Calculated properties

| Crystal | Symmetry | Case | Theory | Remark | Result |
|---|---|---|---|---|---|
| triclinic Sn2Si4C3Ge3 | No. 1 | neutral point defect V_C (next to 3 Si), 24-atom simulation cell | DFT-PBEsol | - | density of states within about 0.4 eV of the Fermi level 0.221 states/eV per atom |
| trigonal ordered Hf0.5Ti1.5C | No. 164 | neutral point defect V_Ti, 36-atom simulation cell | DFT-HSE06 | - | density of states within about 0.4 eV of the Fermi level 0.471 states/eV per atom |
| monoclinic ordered TaTi3Si2.5Ge1.5 | No. 6 | point defect Zr_Ta (next to 3 Ge, 5 Si, 2 Ta and 2 Ti), substituted fraction x = 1/4 | rev-vdW-DF2 | - | density of states within about 0.4 eV of the Fermi level 0.586 states/eV per atom |
| hexagonal Al6Pt4Ca | No. 187 | neutral point defect Pt_Ca, 66-atom simulation cell | DFT-PBEsol | - | density of states within about 0.4 eV of the Fermi level 0.391 states/eV per atom |
| Ba2Ti2Fe2As4O | Fmmm | S substituting for As (next to 4 Ti), 1 in 12 | DFT-r2SCAN | - | density of states within about 0.4 eV of the Fermi level 0.613 states/eV per atom |
| hexagonal RuNbGe | No. 187 | neutral point defect Ru_Ge, 36-atom simulation cell | optB88-vdW | - | density of states within about 0.4 eV of the Fermi level 0.672 states/eV per atom |
| orthorhombic Rh2Sb | No. 62 | neutral point defect V_Rh (site 2 of 2), 24-atom simulation cell | DFT-HSE06 | - | density of states within about 0.4 eV of the Fermi level 0.441 states/eV per atom |
| NaCl-type InAs | - | - | rMS-RPBEl | doubtful | density of states within about 0.4 eV of the Fermi level 0.551 states/eV per atom |
| triclinic TlWOBr4 | No. 2 | point defect S_O, substituted fraction x = 1/4 | optB86b-vdW | - | density of states within about 0.4 eV of the Fermi level 0.499 states/eV per atom |
| Hf2Fe3Sn | P63/mmc | neutral Sn-on-Hf antisite, 36-atom cell | r²SCAN+rVV10 | - | density of states within about 0.4 eV of the Fermi level 0.562 states/eV per atom; spin polarisation near the Fermi level -1.80 %; net spin moment of the cell 31.42 μB; largest spin moment on one atom 2.421 μB |
| orthorhombic AlRu4Ti3 | No. 47 | neutral point defect Ru_Al, 32-atom simulation cell | DFT-r2SCAN | doubtful: the average over energy may be far from the value at the Fermi level itself, and can even change the other way | density of states within about 0.4 eV of the Fermi level 0.361 states/eV per atom |
| monoclinic Pt3TeS2Se3 | No. 8 | neutral point defect S_Se (site 3 of 3), 27-atom simulation cell | HSE06+D3(BJ) | - | density of states within about 0.4 eV of the Fermi level 0.087 states/eV per atom |
| rhombohedral Sn4Pt3 | No. 166 | - | LAK | - | density of states within about 0.4 eV of the Fermi level 0.298 states/eV per atom |
| trigonal In3AuNi2Y3 | No. 157 | point defect Sc_Y, substituted fraction x = 1/9 | WC | - | density of states within about 0.4 eV of the Fermi level 0.626 states/eV per atom |
| orthorhombic AlMn6V5 | No. 71 | - | DFT-PBEsol | - | density of states within about 0.4 eV of the Fermi level 0.670 states/eV per atom; spin polarisation near the Fermi level -26.64 %; largest spin moment on one atom 0.548 μB |
| NiRh2S4 | I41/amd | Br substituting for S, 1 in 16 | DFT-PBEsol | - | density of states within about 0.4 eV of the Fermi level 0.556 states/eV per atom |
| L12 Ru3Nb | - | - | DFT (LDA) | - | density of states within about 0.4 eV of the Fermi level 1.064 states/eV per atom |
| orthorhombic Zn3PtY2 | No. 25 | - | HISS | - | density of states within about 0.4 eV of the Fermi level 0.490 states/eV per atom |
| cubic MoCs2Br6 | No. 225 | neutral point defect V_Cs, 36-atom simulation cell | DFT-PBEsol | - | density of states within about 0.4 eV of the Fermi level 0.436 states/eV per atom; spin polarisation near the Fermi level 97.84 %; net spin moment of the cell 7 μB; largest spin moment on one atom 1.334 μB |
| IrGe4 | P3121 | Sn substituting for Ge (site 2 of 3), 1 in 24 | DFT-r2SCAN | - | density of states within about 0.4 eV of the Fermi level 0.209 states/eV per atom |
| tetragonal Ga9ScY2 | No. 123 | - | EV93 | - | density of states within about 0.4 eV of the Fermi level 0.383 states/eV per atom |
| monoclinic Ga4N2PAs | No. 6 | neutral point defect V_P, 32-atom simulation cell | HISS | - | density of states within about 0.4 eV of the Fermi level 0.101 states/eV per atom |
| hexagonal AlMn4C2As | No. 187 | point defect Zn_As, substituted fraction x = 1/4 | DFT-r2SCAN | - | density of states within about 0.4 eV of the Fermi level 0.470 states/eV per atom; spin polarisation near the Fermi level -35.44 %; largest spin moment on one atom 2.715 μB |
| Ca2Pd2Si | Fdd2 | Hf substituting for Ca, 1 in 12 | DFT-HSE06 | - | density of states within about 0.4 eV of the Fermi level 0.380 states/eV per atom |